DFT results

r2SCAN run on MnPdO4 in P21/c, (11-1) surface (remark: on (11−1), O next to Pd, H to O) finished: final-state energy EFS for H2O dissociation onto adjacent sites, with this calculation's XC functional = -1.63 eV